Calculated properties

| compound | symmetry | system | functional | result | expt. |
|---|---|---|---|---|---|
| triclinic C₈H₆N₂O₂Se₄ | P-1 | in the C₈H₆N₂O₂S₄ lattice | r2SCAN+D3(BJ) | average electron effective mass 0.54 mₑ | - |
| cubic Al₂Si₂O₇ | Fd-3m | - | LDA | ΔHf -3.0 eV/atom | Al2Si2O7 (metakaolinite): formation enthalpy -792.7 kcal/mol, or -3.125 eV/atom (298 K) |